Calculated properties

formula & symmetry & method & elastic constant C$_{33}$ [GPa] & elastic constant C$_{44}$ [GPa] & Poisson's ratio from the Hill-averaged bulk and shear moduli & speed of sound (longitudinal, polycrystalline) [km/s] & transverse elastic wave velocity in the polycrystal [km/s] & Debye temperature Θ$_{D}$ from the average sound velocity [K] \\
\hline
LaScIn$_{2}$O$_{6}$ & No. 148 & HSE06 & 199.8 & 45.55 & 0.302 & 6.105 & 3.252 & 438.2 \\